Simulation summary

Ta2Co2AlAs (Ama2); MACE-MPA-0 (machine-learned potential); vt (polycrystal) 2.183 km/s; Debye characteristic temperature from elastic data 293.2 K
Lu3Co2Zn (P4/mmm); DFT-r2SCAN; vt (polycrystal) 2.199 km/s; Debye characteristic temperature from elastic data 273.6 K
TiNbSb (P4/nmm); DFT-r2SCAN; vt (polycrystal) 3.252 km/s; Debye characteristic temperature from elastic data 405.8 K
Ag2ZnGeSe3Te (Amm2); PET-OMAD-S (machine-learned potential); vt (polycrystal) 1.499 km/s; Debye characteristic temperature from elastic data 171.0 K
HfPtGe (P63mc); DFT-r2SCAN; vt (polycrystal) 2.116 km/s; Debye characteristic temperature from elastic data 271.1 K
Ti2CrIr2CuGa2 (Fmm2); MACE-MPA-0 (machine-learned potential); vt (polycrystal) 2.530 km/s; Debye characteristic temperature from elastic data 350.2 K
TaV3O8 (R-3); DFT-PBEsol; vt (polycrystal) 3.393 km/s; Debye characteristic temperature from elastic data 540.2 K
CaNb2Se6 (C2/m); DFT-r2SCAN; vt (polycrystal) 1.899 km/s; Debye characteristic temperature from elastic data 208.0 K
RbPH (P1); DFT-r2SCAN; vt (polycrystal) 1.349 km/s; Debye characteristic temperature from elastic data 147.4 K
Cd3Zn4Te7 (Cm); DFT-r2SCAN; vt (polycrystal) 1.855 km/s; Debye characteristic temperature from elastic data 196.1 K
Sc2MnIr2NiAl2 (P-4m2); DFT-r2SCAN (remark: doubtful); vt (polycrystal) 2.603 km/s; Debye characteristic temperature from elastic data 352.3 K
GdPdAl (P-62m); DFT-r2SCAN; vt (polycrystal) 2.114 km/s; Debye characteristic temperature from elastic data 259.5 K